{"formula": "Ti4Si3As5", "sg": "P-42m", "case": "(001) surface", "xc": "r2SCAN meta-GGA", "surface energy γ [J m⁻²]": 0.9}
{"formula": "Ca2Pd3Ag14", "sg": "R-3m", "case": "(10-11) facet", "xc": "r2SCAN meta-GGA", "surface energy γ [J m⁻²]": 0.9}
{"formula": "PmTa25C26", "sg": "R-3", "xc": "r2SCAN meta-GGA", "V/N [Å3/atom]": 11}
{"formula": "Ca3Mg5F16", "sg": "C2/c", "case": "(110) facet", "xc": "r2SCAN+rVV10", "surface energy γ [J m⁻²]": 1.0}
{"formula": "Sc3RhS6", "sg": "C2/c", "xc": "G0W0 with the Bethe-Salpeter equation (from r2SCAN)", "calculated G0W0+BSE optical gap [eV]": 1.92, "lowest G₀W₀-BSE excitation energy at Q = 0 [eV]": 1.95, "calculated excitonic binding energy entering the optical bandgap [eV]": 0.40}
{"formula": "Y4Hf3O12", "sg": "P-1", "xc": "r2SCAN meta-GGA", "E_f [eV atom⁻¹]": -3.9}
{"formula": "Be5Ge2Si3N10", "sg": "C222", "case": "(501) facet", "xc": "r2SCAN meta-GGA", "surface energy γ [J m⁻²]": 2.5}
{"formula": "Ti2Al3", "sg": "C2/m", "xc": "DFT (PBEsol)", "incompressibility [GPa]": 117}
{"formula": "Na6AlB26N26H6(BH4)3", "sg": "P3", "xc": "r2SCAN+rVV10", "calculated E_gap [eV]": 3.0}
{"formula": "GdCu5In", "sg": "R-3m", "case": "(01-12) facet", "xc": "r2SCAN meta-GGA", "surface energy γ [J m⁻²]": 1.5}
{"formula": "BaPbSeBrF", "sg": "P4/nmm", "xc": "evGW0 from r2SCAN", "evGW0 direct band gap [eV]": 2.06}
{"formula": "Mg6Sc2O9", "sg": "P-31m", "xc": "r2SCAN meta-GGA", "E_f [eV atom⁻¹]": -3.2}
{"formula": "CoPd", "sg": "P4/nmm", "xc": "r2SCAN meta-GGA", "V/N [Å3/atom]": 13}
{"formula": "KTiO(OH)3", "sg": "R3", "case": "(01-12) surface", "xc": "r2SCAN meta-GGA", "remark": "may be polar", "surface energy γ [J m⁻²]": 0.6}
{"formula": "zincblende MgSe", "case": "start: r²SCAN", "xc": "GW (G₀W₀@r2SCAN)", "calculated E_gap [eV]": 4.6, "experiment": "band gap = 4.0 eV (zincblende)"}
{"formula": "Li2NH", "sg": "Pnma", "case": "(101) facet", "xc": "r2SCAN meta-GGA", "surface energy γ [J m⁻²]": 0.5}
{"formula": "Ca2Cu6Pt7AuO24", "sg": "P-1", "xc": "HSE06 hybrid DFT", "V/N [Å3/atom]": 10}
{"formula": "Ti3GeN", "sg": "Cmcm", "case": "neutral N vacancy", "xc": "r2SCAN meta-GGA", "ΔM_tot per vacancy [Bohr magnetons]": 0.00}
{"formula": "TaAgAl", "sg": "Cmme", "xc": "r2SCAN meta-GGA", "total magnetic moment per atom [Bohr magnetons per atom]": 0.0}
{"formula": "ZrPb", "sg": "Cmcm", "case": "(010) facet", "xc": "r2SCAN meta-GGA", "electron work function [eV]": 4.0}
{"formula": "Ti4GeN2", "sg": "Cmcm", "xc": "r2SCAN meta-GGA", "total magnetic moment per atom [Bohr magnetons per atom]": 0.0}
{"formula": "cubic SnWO4", "case": "start: r²SCAN", "xc": "GW (G₀W₀@r2SCAN)", "calculated E_gap [eV]": 5.8, "experiment": "optical gap = 2.91 eV (β, powder, microcubes)"}
{"formula": "ZrGa3", "sg": "I4/mmm", "case": "(112) surface", "xc": "r2SCAN meta-GGA", "electron work function [eV]": 3.8}
{"formula": "CuPSe2", "sg": "C2/c", "xc": "r2SCAN+rVV10", "V/N [Å3/atom]": 22}